Calculated properties

Crystal  Space group  Case  Method  Remark  Result
cubic gallium phosphide  -  vacancy on the P sublattice paired with N at the P position, charge 0, spin 1/2, about C1 symmetry, nucleus: Ga with 1 N at 2.03 Å and 3 P at 2.38 to 2.40 Å, 3.39 Å from the atom with the most spin  hybrid DFT (HSE06)  this charge is never the stable one; the isotropic part lacks core polarization  isotropic hf interaction constant a of ⁶⁹Ga 89.9 MHz; dipolar hyperfine coupling T(⁶⁹Ga) (A∥ = A_iso + 2T) 4.71 MHz
amorphous phase of GeO2  -  one HF molecule, lowest-energy site in one cell, centered 2.63 Å from the nearest atom of the pristine glass, shortest contact H–O 1.72 Å  r2SCAN on r2SCAN+rVV10 geometries  not checked against measurements; a learned potential made the glass  incorporation energy E_inc (free-gas reference, negative means bound) -0.64 eV
α-phase Ga2O3 (space group R-3c) with 6.25% of the Ga atoms replaced by Nb (2.6×10²¹ cm⁻³)  -  neutral dopants in a periodic supercell, undoped r2SCAN lattice parameters, without SOC  LAK on r2SCAN geometries  not checked against measurements  calculated band centre of the majority-spin Nb d impurity band in the band gap above the VBM 4.08 eV; calculated E_min(Nb d, majority spin, gap) − E_VBM 4.05 eV; calculated top of the majority-spin Nb d level in the gap above the valence band edge 4.12 eV; fractional occupation of the majority-spin Nb d level within the gap 100 %; niobium share of the majority-spin Nb d band in the band gap 80 %
α-Al2O3  R-3c  Si on Al's site, net spin 1 μB at charge 0 and 0 μB at charge -1, in a metastable form at charge 0  DFT (r2SCAN)  it has rearranged away from the named sites; one charge is never the lowest (negative U)  configuration coordinate displacement ΔQ for the 0/-1 transition 1.86 amu^½ Å; maximum ionic displacement between the 0 and -1 charge states 0.17 Å
Ca-substituted polar orthorhombic Hf0.5Zr0.5O2 with Ca on 6.25% of cation sites and 3.12% of the O sites vacant to compensate it  -  0% biaxial strain relative to the polar phase's (111) plane, lowest-energy orientation for this phase, one Hf15Zr15Ca2O62 SQS cell  HSE06 on r2SCAN+rVV10 geometries  not checked against measurements  energy difference from the polar Pca2_1 film, E − E_film(Pca2_1) 0.0 meV per formula unit
zinc-blende indium arsenide  -  B interstitial, q = +1, defect density 1×10²⁰ cm⁻³, without phonon-carrier scattering  r2SCAN + T-matrix and Boltzmann transport  this method missed its lab check on dopants that give free carriers; the defect's scattering is probably a little low; the host's gap nearly or wholly closes in this functional  phononic thermal conductivity kph at 200 K 14.3 W m⁻¹ K⁻¹; phononic thermal conductivity kph at 400 K 8.20 W m⁻¹ K⁻¹; phononic thermal conductivity kph at 600 K 5.76 W m⁻¹ K⁻¹
(001) silicon with Hf0.5Zr0.5O2 over an interlayer of SiO2  -  Si atom (bonded to 4 O at 1.59 to 1.62 Å; 3.5 Å from the defect's centre; 1.7 Å into the amorphous SiO2 from the SiO2/Hf0.5Zr0.5O2 interface nearest the channel's lower face) at an O vacancy (charge +2; 0.9 Å into the amorphous Hf0.5Zr0.5O2 from the SiO2/Hf0.5Zr0.5O2 interface nearest the channel's lower face) in a stack  PBEsol ΔSCF on HSE06 geometries  atoms' shifts narrowly missed their lab check; one small model of the interface; includes a wider rearrangement of the stack; atoms move off their sites; the frozen core made Si's shifts 12% too large in test molecules; includes this model's interface dipole  Si 2p core-level binding-energy shift ΔEB from the average peak position inside the pristine silicon 3.30 eV; initial-state component of the Si 2p binding-energy shift, referenced to the average peak position inside the pristine silicon 1.31 eV; final-state contribution to the Si 2p core-level shift relative to the mean line inside defect-free Si 1.99 eV
3C-silicon carbide  -  Si-on-C antisite, μ_tot(q = +1) = 1 μB, μ_tot(q = 0) = 0 μB  r2SCAN + one-dimensional multiphonon theory with HSE06 coupling  from an extrapolated curve; such values missed their lab check badly, and real capture can be far faster  hole capture cross-section σp at 300 K via direct multiphonon emission, defect charge q = 0 before capture 1.4e-14 cm²
additional nickel atom in the amorphous Hf2Si2O5N2 matrix  -  q = 0, ensemble mean over amorphous models, lowest-energy site in each  DFT (r2SCAN)  not checked against measurements; a learned potential made the glass  solution energy referenced to bulk Ni 1.22 eV; insertion energy relative to an isolated Ni atom -3.37 eV
H/Ru(10-10) with 2.2 H atoms nm⁻² adsorbed on the originally clean surface  -  reaction H(g) → H(surface), in-plane supercell area: 0.92 nm2  RPBE//r2SCAN+rVV10  r2SCAN+rVV10 missed its lab check; its electronic state is in doubt; r2SCAN+rVV10's magnetism here may be an artefact  mean reaction energy between zero coverage and this coverage -2.71 eV
hydrogenated amorphous silicon carbide (a-SiC:H, 42 at.% H, Si40C44H60 cell)  -  reaction Si-C + CH3OH → Si-OCH3 + H-C of one molecule with one Si-C bond, at one 1.88 Å bond picked as typical, with the attacked Si bonded to 3 C and 1 Si, and the leaving C to 2 H and 2 Si at angles of 101°, 113° and 116° to the bond  transition-state theory on r2SCAN+rVV10  not checked against measurements; the glass is a bond-switching model; may be several orders of magnitude too high; no tunnelling or back reaction  intrinsic rate constant at 25 °C with the molecule in place at the bond (log10 of the value in s⁻¹) -35.8; base-10 logarithm of the per-bond reaction rate in s⁻¹ under equilibrium with the gas phase (p = 1 bar, T = 25 °C) -45.0
orthorhombic-phase Hf0.5Zr0.5O2 layer contacted on both sides by W(001), with oxygen added at 6.0 atoms nm⁻²  -  W atom (bonded to 1 N at 1.93 Å, 1 O at 2.03 Å and 6 W at 2.57 to 3.47 Å; bonded to the added N; in the electrode's outer plane that the polarization points towards) at N on O's site (in the electrode's outer plane that the polarization points towards) in a stack  r2SCAN ΔSCF  atoms' shifts narrowly missed their lab check; one small model of the interface; the stack has a lower, rebuilt form; includes a wider rearrangement of the stack; atoms move off their sites  W 4f core-level shift relative to the same atom in the defect-free structure -0.20 eV
cubic Mo (molybdenum)  Im-3m, cubic  complex of an interstitial C atom and a substitutional P_Mo defect, 108-site cell, 2.76 Å separation, no common host neighbours, C with 5 Mo neighbours  DFT (r2SCAN)  -  relaxation volume change ΔV_rel on pairing 2.4 Å³; largest shift in position of any host atom 0.36 Å; Bader charge on C -1.36 e; nearest C–Mo separation 1.93 Å; Bader charge on P -0.90 e; nearest P–Mo separation 2.48 Å
a shorted capacitor of wurtzite Ga0.67Sc0.33N (0001) between Ru-ended RuAl(001) electrodes  -  8 cation planes thick, ordered alloy with zigzag chains of the rarer cation, CsCl-type RuAl strained to fit the film, single domain, planes counted from the interface that the polarization points away from  r2SCAN+rVV10  not checked against measurements; an interface reacted  layer-projected DOS at the Fermi energy, cation layer 7 0.031 per eV per cation; layer-projected DOS at the Fermi energy, cation layer 8 0.066 per eV per cation
T-phase (P42/nmc) HfO2 (101) film with 6 layers of metal ions and vacuum on both sides  -  indexed on a 3.6 × 3.6 × 5.2 Å cell, with 2 H2O taken up on each face, doped with 2 La for Hf and 1 O vacancy per 45 Å² cell, dopants in the second cation layer at the face with the lower vacuum level before doping  r2SCAN+rVV10  not checked against measurements  dopant solution energy (source: hexagonal La2O3, sink: monoclinic HfO2) -0.137 eV per La
tetragonal Nb4N3  I4/mmm, tetragonal  K at the Nb position, energetically preferred site among the inequivalent ones  RPBE on r2SCAN geometries  not checked against measurements  heat of solution of potassium (references: bulk K and bulk Nb) 4.38 eV
cubic RuAl (ruthenium aluminide)  Pm-3m, cubic  complex of two titanium atoms replacing two aluminum atoms, CsCl structure, 108-atom host supercell, relaxed distance 3.06 Å, ideal site distance 2.98 Å, 4 common host neighbors  PBEsol on rescaled r2SCAN geometries  not checked against measurements  Eb (positive if bound) -0.089 eV
(101) face of α-cristobalite (SiO2) bearing 4.9 single silanols (≡Si–OH) per square nanometre  -  reaction O-H* + O-Zr(NMe2)3* → (O)2Zr(NMe2)2* + HNMe2 (later ligand exchange; following O-H* + Zr(NMe2)4 → O-Zr(NMe2)3* + HNMe2; the grafted Zr is bonded to one O and one OH of the surface), computational cell spanning 1.63 nm^2  r2SCAN+rVV10  the starting surface has a lower form  vacuum-referenced highest occupied level of the reacted slab once any volatile product has desorbed -5.48 eV; E_LUMO of the reacted slab vs. vacuum (any gas-phase product removed) -1.69 eV; outward dipole moment change Δμ per cell after the reaction step, relative to the surface before it, excluding any gas-phase product 0.19 e Å
a-InGaO (In:Ga = 1:1)  -  In atom (bonded to 5 O at 2.03 to 2.29 Å), undefected host, quenched structure no. 5  DFT (r2SCAN)  such values missed their lab check, which had only other elements; a learned potential made the glass  quadrupole coupling constant C_Q of ¹¹⁵In 208 MHz; electric field gradient asymmetry parameter 0.40
cubic Si (silicon)  Fd-3m, cubic  Ga interstitial at the interstitial-type Frank partial dislocation, Burgers vector 1/3⟨111⟩, line along ⟨110⟩, fault plane (111), core structure: 5/7 ring, with every atom fourfold, one defect per 15.4 Å of line  DFT (r2SCAN)  -  nearest-neighbor distance of Ga in bulk, q = +1 2.48 Å; Löwdin atomic charge on Ga in the bulk (q = +1) -0.04 e
Si2Cl6* → SiCl2SiCl3* + Cl* on the Si-terminated NbSi2(10-12) surface with 6.5 CH3/nm² preadsorbed  -  periodic surface cell of 1.53 square nanometres  r2SCAN+rVV10//rev-vdW-DF2  the same calculation in rev-vdW-DF2 missed its lab check on clean surfaces' barriers; the surface itself rearranges; the layer rearranges into a higher form than its reference, and a lower one may exist; may include a further rebuilding of the surface; any barrier to entering the layer is left out; no saddle, and the path may rise further  E_max of the proposed path vs. gas-phase reactant 1.41 eV
V_O near the a-SiO2/a-InGaZnO4 interface  -  z = 6.4 Å into amorphous InGaZnO4, with z = 0 at interface 1  HISS  one site in one model; shallow levels aren't counted; the defect moves or rebonds away from this site; a lower structure may be missing  only stable charge state within the gap of amorphous InGaZnO4 2 e
acid hydrolysis of the Sn–O bond in the SnO2 cluster model Sn(OH)F2-OSn(OH)3 by aqueous H3O⁺  -  3 additional explicit water molecules, 1 M etchant, hydrolysis  LC-ωPBE-D3(BJ)/SMD//B3LYP-D4  this method missed its lab check; the change with temperature is unreliable; the metal has fewer neighbors than in many solids, so may react far more easily than its film; the metal may hold too few waters; ωB97M-V's barriers on metals are below measured ones; forms with a further bridge, which can be much lower, were left out  log10 of the Eyring rate constant per bond (s⁻¹) at 80 °C and 1 M etchant 3.5; log10 of the Eyring rate constant per bond (s⁻¹) at 160 °C and 1 M etchant 5.1
O-covered W(110) (0.50 ML, threefold sites, 2×1)  -  C atom (in C2H6Al; bonded to 3 H and Al; one of 2 alike) of the adsorbed product of the step AlMe3 → AlMe2* + Me*, coverage = 0.88/nm2  r2SCAN ΔSCF on r2SCAN+rVV10 geometries  not checked against measurements; the product may have lower forms  ΔBE(C 1s) vs. C bonded to 3 H and Al in AlMe3(g) (adsorbate-free surface work function added) -1.17 eV; initial-state part of the C 1s shift (relative to C bonded to 3 H and Al in gaseous AlMe3, after adding the adsorbate-free surface's work function) 0.33 eV; final-state (screening) part of the C 1s shift (relative to C bonded to 3 H and Al in gaseous AlMe3, after adding the adsorbate-free surface's work function) -1.50 eV
ordered Hf0.5Zr0.5O2  Pc, monoclinic  vacancy on the O sublattice paired with Ga at the Hf position, on the O sublattice with 2 Hf and 1 Zr neighbours, average bond length 2.11 Å, total magnetization 1 μB for q = +2 and 0 μB for q = +1  hybrid DFT (HSE06)  the host itself traps this carrier about as well  (2+/+) level relative to the valence band maximum 0.52 eV; (2+/+) level's depth below the conduction band minimum 5.10 eV
rhombohedral antimony(III) telluride  -  Li at the Sb position  DD-RSH-CAM  a further charge may be stable; this method missed its lab check  most positive stable charge state 0.00 e; lowest stable charge state q -2 e
amorphous In-Ga-Zn oxide (In:Ga:Zn = 5:1:6)  -  O atom (bonded to 3 In; 3.16 Å from the defect) at interstitial H (charge -1; as a hydroxyl; nearest metals In at 2.6 Å, In at 2.6 Å, In at 2.6 Å, Ga at 2.7 Å and Zn at 2.9 Å)  LAK on r2SCAN geometries  such values missed their lab check; a learned potential made the glass; it may ionize in a larger cell; metals trap two of the electrons, and in HSE06 such forms are almost never as stable as charge +1; includes a lasting rearrangement of the glass  ¹⁷O QCC (C_Q) 5.35 MHz
monoclinic hafnia  P21/c, monoclinic  Si at the Hf position paired with C at the O position, 4-fold Hf-coordinated O site, mean distance 2.20 Å, total magnetic moment 0 μB for q = +2 and 1 μB for q = +1, metastable configuration for q = +2  DD-r2SCAN  it has rearranged away from the named sites; one charge is never the lowest (negative U); such values missed their lab check  vertical photoluminescence energy for electron capture at charge +2 2.57 eV; E_abs for electron photoemission to the conduction band from q = +1 (vertical) 5.18 eV
adatom of H on the S face on free-standing monolayer MoSSe (Janus 2H)  -  -  hybrid DFT (HSE06)  -  minimum stable defect charge q_min 0.00 e
cubic Co (cobalt)  Fm-3m, cubic  (111)[11-2] shear loading, all other σij = 0  DFT (PBEsol)  -  strain normal to the shear plane at 1.4% shear strain 0.0 %; strain normal to the shear plane at 3.5% shear strain 0.1 %; strain normal to the shear plane at 7% shear strain 0.2 %
HCl-induced splitting of Al(OH)2(H2O)-PH2 (AlP model cluster) at its Al–P bond under aqueous conditions  -  microsolvated by 3 additional H2O, c(preassociated etchant) = 1 mol/L, entering ligand first adds to the metal center  r2SCAN-D4/SMD//B3LYP-D4  this method missed its lab check; in ωB97M-V/SMD it lies below a neighboring minimum, so is no barrier from that side; includes the metal's uptake of water; the metal may hold too few waters  G_rel of the 3rd TS (Al-P bond-breaking step, T = 25 °C, zero at isolated reactants) -68.9 kJ/mol
reaction Ir(cod)(Cp)* → Ir(Cp)* + cod* on Ir(100)  -  cod: 1,5-cyclooctadiene  optB88-vdW//rev-vdW-DF2  the same calculation in rev-vdW-DF2 missed its lab check; only an estimate, as no saddle converged  activation barrier relative to the adsorbed reactant 2.96 eV; transition-state energy relative to the gas-phase reactant 1.24 eV